DFT results

* amorphous In-Ga-Zn oxide (In:Ga:Zn = 1:4:1), O atom (bonded to 2 Ga and 1 Zn; 2.86 Å from the defect) at an O vacancy (charge +2; the missing O was bonded to 1 In and 2 Ga; nearest metals Ga at 2.6 Å, In at 2.7 Å, Ga at 3.1 Å, Ga at 3.3 Å and Zn at 3.4 Å): DFT-r2SCAN (remark: not checked against measurements; a learned potential made the glass; includes a lasting rearrangement of the glass; without the cell's charged background, about 0.2 eV higher per unit of positive charge; with the core hole its sign may differ) initial-state O 1s binding energy relative to the average for oxygen in the defect-free film 0.77 eV, ΔEB(O 1s, initial state) with respect to the same site in the defect-free cell 0.03 eV
* amorphous In-Zn oxide (In:Zn = 2:1), O atom (bonded to 4 In; 2.85 Å from the defect) at interstitial H (charge -1; as a hydroxyl; nearest metals In at 2.6 Å, Zn at 2.7 Å, In at 2.7 Å, In at 2.7 Å and Zn at 2.8 Å): DFT-r2SCAN (remark: not checked against measurements; a learned potential made the glass; it may ionize in a larger cell; metals trap two of the electrons, and in HSE06 such forms are almost never as stable as charge +1; without the cell's charged background, about 0.2 eV higher per unit of positive charge; with the core hole its sign may differ) initial-state O 1s binding energy relative to the average for oxygen in the defect-free film -0.32 eV, ΔEB(O 1s, initial state) with respect to the same site in the defect-free cell -0.20 eV
* a-In–Ga–Zn–O with cation ratio In:Ga:Zn = 5:1:6, O atom (bonded to 4 In; 3.24 Å from the defect) at an O vacancy (charge 0; the missing O was bonded to 1 In, 1 Ga and 1 Zn; nearest metals Ga at 1.5 Å, Zn at 1.7 Å, In at 2.4 Å, Zn at 3.2 Å and In at 3.7 Å): DFT-r2SCAN (remark: not checked against measurements; a learned potential made the glass; with the core hole its sign may differ) initial-state O 1s binding energy relative to the average for oxygen in the defect-free film -0.14 eV, ΔEB(O 1s, initial state) with respect to the same site in the defect-free cell 0.03 eV
* amorphous Ga-Zn oxide (Ga:Zn = 5:1), O atom (bonded to 3 Ga and 1 Zn; 3.79 Å from the defect) at interstitial H (charge +1; as a hydroxyl; nearest metals Ga at 2.4 Å, Ga at 2.6 Å, Ga at 2.6 Å, Ga at 2.8 Å and Ga at 3.4 Å): DFT-r2SCAN (remark: not checked against measurements; a learned potential made the glass; includes a lasting rearrangement of the glass; without the cell's charged background, about 0.2 eV higher per unit of positive charge; with the core hole its sign may differ) initial-state O 1s binding energy relative to the average for oxygen in the defect-free film 0.65 eV, ΔEB(O 1s, initial state) with respect to the same site in the defect-free cell 0.18 eV
* InGaZnO₄ in a low-density amorphous state at 4.75 g/cm³, O atom (bonded to 2 Ga and 1 Zn; to 1 In, 2 Ga and 1 Zn without the defect; 2.33 Å from the defect) at interstitial H (charge -1; as a hydroxyl; nearest metals Zn at 2.6 Å, Zn at 2.6 Å, In at 2.7 Å, Ga at 2.8 Å and Ga at 3.1 Å): DFT-r2SCAN (remark: not checked against measurements; a learned potential made the glass; metals trap two of the electrons, and in HSE06 such forms are almost never as stable as charge +1; without the cell's charged background, about 0.2 eV higher per unit of positive charge; with the core hole its sign may differ) initial-state O 1s binding energy relative to the average for oxygen in the defect-free film -0.46 eV, ΔEB(O 1s, initial state) with respect to the same site in the defect-free cell -1.11 eV
* gallium zinc oxide (amorphous, 1 Ga per 5 Zn), O atom (bonded to 4 Zn; 2.70 Å from the defect) at an O vacancy holding two H (charge 0; as two H on metals; the missing O was bonded to 4 Zn; nearest metals Zn at 1.7 Å, Zn at 1.8 Å, Zn at 2.8 Å, Zn at 2.9 Å and Zn at 3.7 Å): DFT-r2SCAN (remark: not checked against measurements; a learned potential made the glass; with the core hole its sign may differ) initial-state O 1s binding energy relative to the average for oxygen in the defect-free film -0.10 eV, ΔEB(O 1s, initial state) with respect to the same site in the defect-free cell -0.44 eV
* gallium zinc oxide (amorphous, 1 Ga per 2 Zn), O atom (bonded to 2 Ga and 1 Zn; 3.11 Å from the defect) at interstitial H (charge -1; as H on metal; nearest metals Zn at 1.6 Å, Zn at 1.7 Å, Zn at 2.9 Å, Ga at 3.0 Å and Zn at 3.2 Å): DFT-r2SCAN (remark: not checked against measurements; a learned potential made the glass; usually not the lowest form at this charge; without the cell's charged background, about 0.2 eV higher per unit of positive charge; with the core hole its sign may differ) initial-state O 1s binding energy relative to the average for oxygen in the defect-free film -0.23 eV, ΔEB(O 1s, initial state) with respect to the same site in the defect-free cell 0.08 eV
* a-In–Ga–Zn–O with cation ratio In:Ga:Zn = 1:2:1, O atom (bonded to 2 Ga and 2 Zn; 3.50 Å from the defect) at interstitial H (charge +1; as a hydroxyl; nearest metals Ga at 2.4 Å, Ga at 2.4 Å, Zn at 2.4 Å, Ga at 2.7 Å and Zn at 2.8 Å): DFT-r2SCAN (remark: not checked against measurements; a learned potential made the glass; without the cell's charged background, about 0.2 eV higher per unit of positive charge; with the core hole its sign may differ) initial-state O 1s binding energy relative to the average for oxygen in the defect-free film 0.27 eV, ΔEB(O 1s, initial state) with respect to the same site in the defect-free cell 0.27 eV
* indium gallium oxide (amorphous, 1 In per 1 Ga), O atom (bonded to 2 In and 1 Ga; 3.77 Å from the defect) at an O vacancy (charge +2; the missing O was bonded to 2 In and 1 Ga; nearest metals In at 2.1 Å, In at 2.4 Å, Ga at 2.6 Å, Ga at 3.6 Å and In at 3.7 Å): DFT-r2SCAN (remark: not checked against measurements; a learned potential made the glass; includes a lasting rearrangement of the glass; without the cell's charged background, about 0.2 eV higher per unit of positive charge; with the core hole its sign may differ) initial-state O 1s binding energy relative to the average for oxygen in the defect-free film -0.42 eV, ΔEB(O 1s, initial state) with respect to the same site in the defect-free cell 0.21 eV
* Ga₂O₃ (amorphous), O atom (bonded to 3 Ga; 2.38 Å from the defect) at an O vacancy holding two H (charge 0; as two H on metals; the missing O was bonded to 3 Ga; nearest metals Ga at 1.6 Å, Ga at 1.8 Å, Ga at 2.7 Å, Ga at 2.8 Å and Ga at 3.4 Å): DFT-r2SCAN (remark: not checked against measurements; a learned potential made the glass; with the core hole its sign may differ) initial-state O 1s binding energy relative to the average for oxygen in the defect-free film -0.15 eV, ΔEB(O 1s, initial state) with respect to the same site in the defect-free cell 0.01 eV
* amorphous In-Ga-Zn oxide (In:Ga:Zn = 2:2:1), O atom (bonded to 2 Ga and 1 Zn; 2.70 Å from the defect) at interstitial H (charge -1; as a hydroxyl; nearest metals Zn at 2.4 Å, Ga at 2.5 Å, In at 2.5 Å, In at 3.0 Å and Ga at 3.2 Å): DFT-r2SCAN (remark: not checked against measurements; a learned potential made the glass; it may ionize in a larger cell; metals trap two of the electrons, and in HSE06 such forms are almost never as stable as charge +1; without the cell's charged background, about 0.2 eV higher per unit of positive charge; with the core hole its sign may differ) initial-state O 1s binding energy relative to the average for oxygen in the defect-free film -0.21 eV, ΔEB(O 1s, initial state) with respect to the same site in the defect-free cell -0.25 eV
* amorphous In-Zn oxide (In:Zn = 1:1), O atom (bonded to 2 In and 2 Zn; 3.03 Å from the defect) at an O vacancy (charge +2; the missing O was bonded to 2 In and 1 Zn; nearest metals In at 2.1 Å, Zn at 2.2 Å, In at 2.3 Å, Zn at 2.9 Å and In at 2.9 Å): DFT-r2SCAN (remark: not checked against measurements; a learned potential made the glass; without the cell's charged background, about 0.2 eV higher per unit of positive charge; with the core hole its sign may differ) initial-state O 1s binding energy relative to the average for oxygen in the defect-free film 0.53 eV, ΔEB(O 1s, initial state) with respect to the same site in the defect-free cell 0.46 eV
* indium gallium oxide (amorphous, 1 In per 5 Ga), O atom (bonded to 1 In and 2 Ga; 2.39 Å from the defect) at interstitial H (charge -1; as a hydroxyl; nearest metals Ga at 2.4 Å, Ga at 2.4 Å, In at 2.5 Å, In at 2.6 Å and Ga at 3.0 Å): DFT-r2SCAN (remark: not checked against measurements; a learned potential made the glass; metals trap two of the electrons, and in HSE06 such forms are almost never as stable as charge +1; without the cell's charged background, about 0.2 eV higher per unit of positive charge; with the core hole its sign may differ) initial-state O 1s binding energy relative to the average for oxygen in the defect-free film -0.12 eV, ΔEB(O 1s, initial state) with respect to the same site in the defect-free cell -0.44 eV
* a-In–Ga–Zn–O with cation ratio In:Ga:Zn = 4:2:3, O atom (bonded to 2 In and 2 Zn; 3.44 Å from the defect) at interstitial H (charge -1; as H on metal; nearest metals Ga at 1.6 Å, Zn at 2.0 Å, In at 2.7 Å, Zn at 3.0 Å and Zn at 3.3 Å): DFT-r2SCAN (remark: not checked against measurements; a learned potential made the glass; usually not the lowest form at this charge; without the cell's charged background, about 0.2 eV higher per unit of positive charge; with the core hole its sign may differ) initial-state O 1s binding energy relative to the average for oxygen in the defect-free film -0.20 eV, ΔEB(O 1s, initial state) with respect to the same site in the defect-free cell -0.10 eV
* a-In–Ga–Zn–O with cation ratio In:Ga:Zn = 10:1:1, O atom (bonded to 3 In; 3.19 Å from the defect) at interstitial H (charge +1; as a hydroxyl; nearest metals In at 2.6 Å, In at 2.6 Å, In at 3.0 Å, In at 3.1 Å and In at 3.2 Å): DFT-r2SCAN (remark: not checked against measurements; a learned potential made the glass; includes a lasting rearrangement of the glass; without the cell's charged background, about 0.2 eV higher per unit of positive charge; with the core hole its sign may differ) initial-state O 1s binding energy relative to the average for oxygen in the defect-free film -0.39 eV, ΔEB(O 1s, initial state) with respect to the same site in the defect-free cell -0.15 eV
* a-In–Ga–Zn–O with cation ratio In:Ga:Zn = 3:2:1, O atom (bonded to 1 In and 2 Ga; 3.98 Å from the defect) at interstitial H (charge -1; as a hydroxyl; nearest metals Ga at 2.4 Å, In at 2.8 Å, In at 2.9 Å, In at 3.1 Å and Ga at 3.1 Å): DFT-r2SCAN (remark: not checked against measurements; a learned potential made the glass; metals trap two of the electrons, and in HSE06 such forms are almost never as stable as charge +1; includes a lasting rearrangement of the glass; without the cell's charged background, about 0.2 eV higher per unit of positive charge; with the core hole its sign may differ) initial-state O 1s binding energy relative to the average for oxygen in the defect-free film 0.27 eV, ΔEB(O 1s, initial state) with respect to the same site in the defect-free cell 0.06 eV
* a-In–Ga–Zn–O with cation ratio In:Ga:Zn = 2:1:1, O atom (bonded to 4 In; 3.49 Å from the defect) at interstitial H (charge -1; as a hydroxyl; nearest metals Ga at 2.4 Å, In at 2.7 Å, In at 2.7 Å, In at 2.8 Å and In at 2.8 Å): DFT-r2SCAN (remark: not checked against measurements; a learned potential made the glass; metals trap two of the electrons, and in HSE06 such forms are almost never as stable as charge +1; without the cell's charged background, about 0.2 eV higher per unit of positive charge; with the core hole its sign may differ) initial-state O 1s binding energy relative to the average for oxygen in the defect-free film 0.16 eV, ΔEB(O 1s, initial state) with respect to the same site in the defect-free cell -0.20 eV
* a-In–Ga–Zn–O with cation ratio In:Ga:Zn = 1:1:2, O atom (bonded to 1 Ga and 3 Zn; 2.78 Å from the defect) at an O vacancy holding one H (charge +1; as H on metal; the missing O was bonded to 1 In, 1 Ga and 2 Zn; nearest metals Zn at 1.6 Å, In at 2.0 Å, Ga at 2.5 Å, Zn at 3.1 Å and Zn at 3.3 Å): DFT-r2SCAN (remark: not checked against measurements; a learned potential made the glass; includes a lasting rearrangement of the glass; without the cell's charged background, about 0.2 eV higher per unit of positive charge; with the core hole its sign may differ) initial-state O 1s binding energy relative to the average for oxygen in the defect-free film -0.24 eV, ΔEB(O 1s, initial state) with respect to the same site in the defect-free cell -0.15 eV
* a-In–Ga–Zn–O with cation ratio In:Ga:Zn = 1:3:2, O atom (bonded to 2 Ga and 1 Zn; 3.35 Å from the defect) at interstitial H (charge -1; as a hydroxyl; nearest metals Ga at 2.4 Å, Zn at 2.5 Å, Zn at 2.5 Å, Zn at 2.7 Å and Ga at 2.7 Å): DFT-r2SCAN (remark: not checked against measurements; a learned potential made the glass; metals trap two of the electrons, and in HSE06 such forms are almost never as stable as charge +1; includes a lasting rearrangement of the glass; without the cell's charged background, about 0.2 eV higher per unit of positive charge; with the core hole its sign may differ) initial-state O 1s binding energy relative to the average for oxygen in the defect-free film -0.16 eV, ΔEB(O 1s, initial state) with respect to the same site in the defect-free cell -0.26 eV
* indium zinc oxide (amorphous, 1 In per 3 Zn), O atom (bonded to 2 In and 1 Zn; 3.27 Å from the defect) at interstitial H (charge -1; as a hydroxyl; nearest metals Zn at 2.2 Å, In at 2.4 Å, Zn at 2.5 Å, In at 2.6 Å and Zn at 2.6 Å): DFT-r2SCAN (remark: not checked against measurements; a learned potential made the glass; it may ionize in a larger cell; metals trap two of the electrons, and in HSE06 such forms are almost never as stable as charge +1; includes a lasting rearrangement of the glass; without the cell's charged background, about 0.2 eV higher per unit of positive charge; with the core hole its sign may differ) initial-state O 1s binding energy relative to the average for oxygen in the defect-free film -0.54 eV, ΔEB(O 1s, initial state) with respect to the same site in the defect-free cell 0.20 eV
* amorphous In-Ga-Zn oxide (In:Ga:Zn = 2:1:3), O atom (bonded to 2 In and 2 Zn; to 2 In and 1 Zn without the defect; 3.13 Å from the defect) at an O vacancy holding one H (charge +1; as H on metal; the missing O was bonded to 2 In and 2 Zn; nearest metals In at 1.9 Å, Zn at 1.9 Å, In at 2.4 Å, Zn at 2.4 Å and Zn at 3.7 Å): DFT-r2SCAN (remark: not checked against measurements; a learned potential made the glass; without the cell's charged background, about 0.2 eV higher per unit of positive charge; with the core hole its sign may differ) initial-state O 1s binding energy relative to the average for oxygen in the defect-free film -0.23 eV, ΔEB(O 1s, initial state) with respect to the same site in the defect-free cell -0.07 eV
* amorphous In-Zn oxide (In:Zn = 5:1), O atom (bonded to 4 In; 3.84 Å from the defect) at an O vacancy (charge +2; the missing O was bonded to 4 In; nearest metals In at 2.3 Å, In at 2.5 Å, In at 2.6 Å, In at 2.7 Å and Zn at 3.2 Å): DFT-r2SCAN (remark: not checked against measurements; a learned potential made the glass; without the cell's charged background, about 0.2 eV higher per unit of positive charge; with the core hole its sign may differ) initial-state O 1s binding energy relative to the average for oxygen in the defect-free film -0.06 eV, ΔEB(O 1s, initial state) with respect to the same site in the defect-free cell 0.05 eV
* indium gallium oxide (amorphous, 1 In per 2 Ga), O atom (bonded to 1 In and 2 Ga; 3.16 Å from the defect) at an O vacancy holding one H (charge -1; as H on metal; the missing O was bonded to 2 In and 1 Ga; nearest metals Ga at 1.5 Å, In at 2.0 Å, In at 2.4 Å, Ga at 3.0 Å and Ga at 3.4 Å): DFT-r2SCAN (remark: not checked against measurements; a learned potential made the glass; metals trap two of the electrons, and in HSE06 such forms are almost never as stable as charge +1; without the cell's charged background, about 0.2 eV higher per unit of positive charge; with the core hole its sign may differ) initial-state O 1s binding energy relative to the average for oxygen in the defect-free film 0.15 eV, ΔEB(O 1s, initial state) with respect to the same site in the defect-free cell -0.34 eV
* a-In–Ga–Zn–O with cation ratio In:Ga:Zn = 3:1:1, O atom (bonded to 1 In, 1 Ga and 2 Zn; 3.67 Å from the defect) at an O vacancy holding one H (charge -1; as H on metal; the missing O was bonded to 2 In and 2 Zn; nearest metals Ga at 1.6 Å, In at 1.6 Å, Zn at 2.1 Å, Ga at 3.2 Å and Zn at 3.4 Å): DFT-r2SCAN (remark: not checked against measurements; a learned potential made the glass; it may ionize in a larger cell; metals trap two of the electrons, and in HSE06 such forms are almost never as stable as charge +1; without the cell's charged background, about 0.2 eV higher per unit of positive charge; with the core hole its sign may differ) initial-state O 1s binding energy relative to the average for oxygen in the defect-free film 0.36 eV, ΔEB(O 1s, initial state) with respect to the same site in the defect-free cell -0.04 eV